Computed values

HSE06 hybrid DFT run on Ca2Cu2PAs (P-6m2) finished: lowest optical-branch frequency at the BZ center (negative for an imaginary mode) = 91.64 cm^-1